r2SCAN predicts that the 60 Zn atoms in amorphous gallium-zinc oxide (1:5 Ga:Zn) (non-defective cell, melt-quench realization 4) (remark: not checked against measurements; a learned potential made the glass) has a mean initial-state Zn 1s binding-energy shift (of the 4 bonded to 3 O, relative to the mean of all) of 0.66 eV, a mean initial-state Zn 1s binding-energy shift (of the 53 bonded to 4 O, relative to the mean of all) of -0.03 eV and a mean initial-state Zn 1s binding-energy shift (of the 3 bonded to 5 O, relative to the mean of all) of -0.28 eV.